DFT results

Compound & Space group & Method & Remark & Hole effective mass m$_h$* harmonically averaged over directions [mₑ] \\
\hline
Nb$_2$ZnLi$_2$O$_7$ & I4/mmm & DFT-PBE & doubtful & 2.289 \\